Computed values

Calculations on Ca2SF2 [I4/mmm] with r2SCAN meta-GGA yield an εs of 15.9.
Calculations on Ag3NaBr3I [P4/mmm, No. 123] with PET-OMAD-S (machine-learned potential) (remark: doubtful: the cell and its end members may not have kept one structure) yield a formation energy referenced to the Pm-3m phases of Na4Br3I and Ag4Br3I of 13.81 meV/atom.